Formula  Space group  Case  Functional  Remark  Result  experiment
CuHg2GaSe4  C2  -  r2SCAN  -  a-axis lattice constant 8.392 Å; unit-cell parameter b 11.56 Å; lattice constant c 5.935 Å; density ρ 6.935 g cm⁻³; average nearest-neighbour interatomic distance 2.480 Å  -
trigonal GaGe2ScTe5  P3m1, no. 156  -  MS2  -  density of electronic states g(E) within roughly 0.2 eV on either side of the Fermi level 0.325 states/eV per atom  -
rhombohedral ClCsSe3  R3m, no. 160  -  AM05  -  volume 43.1 Å^3/atom  -
CuNiO2  I4122  +3% biaxial strain in the (100) plane  HISS  -  calculated bandgap energy 0.00 eV  CuNiO2 (phase not stated): band gap = 2.4 eV (sol-gel film, grain size 115 nm)
trigonal Eu2GeN2O2  P-3m1, no. 164  -  SevenNet-0 (machine-learned potential)  -  enthalpy of formation -1.22 eV per atom  -
C16H11IO  P1  -  r2SCAN+rVV10+SOC  doubtful  average electron effective mass 4.61 mₑ  -
orthorhombic ordered In0.8Ga0.2P0.6As0.4  Imm2, no. 44  -  LDA  doubtful: it includes the strain energy of another functional's geometry  enthalpy of formation -0.23 eV per atom  -
orthorhombic AuCuS  Cmcm, no. 63  -  PBEsol  -  volume 17.9 Å^3/atom  -
rhombohedral CdSe7Zn6  R3m, no. 160  (0001) plane strained biaxially by +1.5%  HSE06  -  a-axis lattice constant 4.131 Å; lattice constant c 69.44 Å; density ρ 5.133 g cm⁻³; average nearest-neighbour interatomic distance 2.481 Å; distance from selenium to the closest atom in its first coordination shell 2.463 Å; longest Se bond length in the first coordination shell 2.649 Å  -
Co2Ni3PtSn6  Pm  -  r2SCAN  -  enthalpy of formation 0.02 eV per atom  -
cubic CoGaIrV  F-43m, no. 216  -  r2SCAN  -  a-axis lattice constant 5.935 Å; density ρ 11.81 g cm⁻³; average nearest-neighbour interatomic distance 2.570 Å  -
tetragonal Ba4Hf3O11Ti  P4mm, no. 99  -  BEEF-vdW  -  calculated bandgap energy 0.00 eV  -